OsSi [Pm-3m, no. 221], substrate-free layer, 0.73 nm thick, parallel to the (100) plane, 5 atomic layers, both faces Si-terminated | PBEsol + non-self-consistent spin-orbit coupling on rescaled r2SCAN geometries (remark: a lower magnetic state may have been missed; functionals differ widely on its moments) | density of states at the Fermi level 0.715 states/(eV atom)
ScAl [Pm-3m], free-standing 1.01 nm diameter [110] nanowire, 20 atoms per repeat, as Al10Sc10 | RPBE on rescaled r2SCAN geometries | density of states at the Fermi level 0.535 states/(eV atom)
W [Im-3m, no. 229], random substitution of tungsten by silver, 6.0 per 100 lattice sites | r2SCAN on PBEsol geometries | density of states at the Fermi level 0.44 states/(eV atom)
Pt2Si [I4/mmm, no. 139], substrate-free layer, 1.83 nm thick, parallel to the (112) plane, 9 atomic layers | PBEsol on rescaled r2SCAN geometries | density of states at the Fermi level 0.284 states/(eV atom)